Computed values

* HgS4Zn3 (P3m1), +1% biaxial strain in the (0001) plane: CHGNet 0.3.0 (machine-learned potential) volume per atom 22.1 Å^3/atom